Calculated properties

bare Ru(0001) surface, C atom (bonded to O and 2 C, and to Ru of the surface; one of 2 alike) of intact adsorbed acetylacetone (enol), adsorbed at a surface density of 0.99 × 10¹⁴ per cm² by PBEsol ΔSCF on r²SCAN+rVV10 geometries (remark: not checked against measurements) -> core-level C 1s binding-energy shift (relative to C bonded to O and 2 C in gaseous Hacac, C-O 1.25 Å, C-C 1.43 to 1.50 Å, after adding the adsorbate-free surface's work function) -1.57 eV
interstitial Zn near the interface of amorphous SiO2 on amorphous InGaZnO4 (model 2), 0.7 Å into the amorphous SiO2 from interface 1, bonded to 4 O at charge +2, bonded to 4 O at charge 0 by HSE06 (remark: one site in one model; a metastable level; includes a wider rearrangement of the stack; not converged with the cell's size; this method missed its lab check; includes rebonding) -> Franck–Condon (vertical) transition level from charge 0 to +1, above Ev of a-InGaZnO4 0.67 eV, reorganization energy in the final charge state, q = 0 → +1 1.30 eV, mass-weighted structural difference between the equilibrium geometries in charge states +1 and 0 14.9 amu^½ Å
reaction Rh(C2H4)2(acac)* → Rh(C2H4)2* + acac* on Rh(111) precovered with 6.4 CH3 per nm², 1.57 nm² cell, acac: acetylacetonate by harmonic transition-state theory on RPBE//rev-vdW-DF2 (remark: the barrier may be too high, as the path starts above the reactants' lowest state; the saddle is mainly another motion than the bond's breaking; may be too fast, as any rise to the separated fragments isn't counted; the reactant is unbound in this method, so this means little) -> log10(kf/s⁻¹) at 200 °C -30.0, log10(kf/s⁻¹) at 300 °C -23.0, log10(kf/s⁻¹) at 400 °C -18.1
CH3CH2OH* dissociating into CH2CH2OH* and H* on Mo (110) precovered with 1.1 methylbenzene per square nanometre, slab cell with a surface area of 1.75 nm² by r²SCAN+rVV10//rev-vdW-DF2 (remark: the same calculation in rev-vdW-DF2 missed its lab check on clean surfaces' barriers; any barrier to entering the layer is left out) -> transition-state energy relative to the gas-phase reactant -0.21 eV
seventh transition state in the aqueous cleavage of the Si-N bond of Si(NH2)3-N(CH3)SiH3 (a cluster model of SiCN) by HF with H3O⁺, 3 further explicit waters, etchant at 1 mol/L, its parts already together, associative path; at this point: Si-N breaks by ωB97M-V/SMD//B3LYP-D4 -> WBI of the Si–N bond to the leaving group 0.12, IAO charge on the central Si atom 1.82 e, leaving-nitrogen IAO charge -0.84 e
3C-SiC (F-43m), Sn on Si's site next to a vacancy of Si, in the lowest form on its migration path by HSE06 (remark: not checked against measurements) -> Ω_rel for q = +1 with EF at the valence-band maximum -2.2 Å3, defect relaxation volume in charge state +1 at EF = E_CBM -2.6 Å3
W(110) slab, initially bare, with I surface coverage of 10.6 atoms per square nanometre, removal of one surface atom as WI5(g), 0.85 nm² slab cell by RPBE//r²SCAN+rVV10 (remark: not checked against measurements; a rebuilt layer, which a real surface needn't reach; an upper bound) -> energy cost of removal at the easiest site found, with any ligands abstracted from the surface -0.64 eV
α-quartz silica (#154), B_Si–Li_i complex, charge +1, spin 1/2, about C1 symmetry, nucleus: Si with 4 O at 1.60 to 1.63 Å, 3.45 Å from the atom with the most spin by HSE06 (remark: the isotropic part lacks core polarization) -> smallest-magnitude principal value of the ²⁹Si hyperfine tensor 1.30 MHz, ²⁹Si principal hyperfine coupling constant (intermediate in magnitude) 2.58 MHz, ²⁹Si principal hyperfine coupling constant of largest magnitude 2.73 MHz